First-principles data

- AgPd₇Al₈ (Cm, #8): DFT-PBEsol volume 15.3 A^3/atom
- ordered LaBi₂O₄Br₀.₅Cl₀.₅ (I4/mmm, #139): DFT-PBEsol K0 69 GPa
- Ag₂B (P6₃/mmc, #194): hybrid DFT (HSE06) average DOS within approximately ±0.2 eV of the Fermi level 0.266 states/eV per atom
- ordered Ga₀.₃₇₅Al₀.₆₂₅As (Cm, #8), ordering with Cm symmetry, 58% of pairs unlike: DFT (r2SCAN) density ρ 4.289 g cm⁻³, nearest-neighbor distance averaged over all atoms 2.455 Å, unit-cell parameter a 13.90 Å, cell parameter along the b axis 8.025 Å, c lattice constant 6.948 Å, β (conventional cell) 109.4 deg
- Ti₂W₃Sn (Cmmm, #65): DFT (r2SCAN) average DOS within approximately ±0.2 eV of the Fermi level 0.866 states/eV per atom
- Ba₂LaTaO₆ (R3̄, #148), +1.5% strain along [11̄00], no Poisson relaxation: DFT (r2SCAN) calculated minimum direct band gap 4.181 eV
- PbSnS3 (Cmcm): DFT-PBEsol (remark: doubtful) static dielectric constant κ 32.5
- Mg3Y4Ag (P4/mmm), -1.5% biaxial strain in the (110) plane, other dimensions held: PET-OMat-S (machine-learned potential) elastic strain energy 4.111 meV per atom, mean in-plane normal stress in the tension-positive convention -1.713 GPa
- ordered MgS₀.₅Te₀.₅ (P1, #1): SevenNet-l3i5 (machine-learned potential) energy relative to the ordered I4̄2d structure 12.00 meV per atom
- Mg2Au5P2 (P4/mmm): MS-B86bl volume 17.6 A^3/atom
- ScPdNiGa (F4̄3m, #216): DFT-PBEsol average DOS within approximately ±0.2 eV of the Fermi level 0.546 states/eV per atom, average Fermi velocity 5.397 10⁵ m/s, G_Hill 37.70 GPa, modulus of elasticity (Hill average) 104.2 GPa, elastic stiffness coefficient c11 173.3 GPa, elastic stiffness coefficient c12 132.9 GPa
- ordered La₃InSn₀.₅Ge₀.₅ (F222, #22): DFT-PBEsol average DOS within approximately ±0.2 eV of the Fermi level 0.835 states/eV per atom
- CrFe₅Al₂ (I4/mmm, #139), uniaxial strain ∥ [001]: +2.4%: DFT (LDA) volume 10.6 A^3/atom
- ordered Cs₀.₇₅Na₀.₂₅Te (Immm, #71): hybrid DFT (HSE06) heat of formation -0.93 eV per atom
- ordered Sc₃As₂Te₀.₅S₀.₅ (C2/m, #12): r2SCAN+D3(BJ)-ATM calculated bandgap energy 0.00 eV
- GdI₃O₉ (P2₁/c, #14): DFT-PBEsol elastic Debye temperature θD 282.8 K
- Sc2SbAs (R-3m): DFT-PBEsol elastic stiffness coefficient c13 62.85 GPa, elastic stiffness coefficient c33 122.9 GPa, elastic stiffness coefficient c44 64.36 GPa, Poisson's ratio νH in the Hill approximation 0.269, aggregate compressional wave velocity VP 5.112 km/s, speed of sound (shear waves, polycrystal) 2.873 km/s
- LaNi₂O₄ (I4₁/a, #88): DFT-PBEsol K0 171 GPa
- ordered ZnSe₀.₂₅Te₀.₅S₀.₂₅ (Cm, #8), uniaxial strain ∥ [001]: +0.8%: optB88-vdW average electron effective mass 0.10 m0
- Al2B6N5P3 (P3m1), +2% uniaxial strain along [1-100], other dimensions held: DFT-PBEsol strong-absorption edge at α = 10 × 10⁴ cm⁻¹ 3.267 eV, R(589 nm) 23.95 %, optical constant n at 589 nm 2.916, k at 589 nm 0.038, optical constant n at 193 nm 3.106, k at 193 nm 1.598
- Ag₂HgSnS₂Se₂ (Amm2, #38): DFT-PBEsol energy relative to the ordered Fmm2 structure 1.020 meV per atom
- MnPtNi₂ (P4/mmm, #123): DFT-PBEsol element-resolved orbital moment for the most magnetic element 0.079 μB
- Al₆PSb₅ (Pmmm, #47), at 3 gigapascals: DFT-PBEsol average DOS within approximately ±0.4 eV of the Fermi level 0.470 states/eV per atom
- ZrWCrC (P-6m2): DFT-PBEsol average DOS within approximately ±0.2 eV of the Fermi level 0.998 states/eV per atom